DFT results

At the r2SCAN meta-GGA level, As at the Σ7 (321)[-111] symmetric tilt grain boundary in bcc Mo (solute on the Mo site 2.0 Å away from the interface plane, boundary area of 0.93 nm² per solute atom) (remark: this method missed its lab check) shows a segregation energy from a substitutional site in bulk Mo (negative if bound) of -0.47 eV.